DFT results

Formula & Symmetry & Theory & Theoretical VBM–CBM gap [eV] \\
\hline
rhombohedral Pt$_{4}$Cu$_{3}$ & R3, rhombohedral & rMS-RPBEl & 0.00 \\
tetragonal Sr$_{3}$CaS$_{2}$O$_{2}$ & P4/mmm, tetragonal & rSCAN & 2.61 \\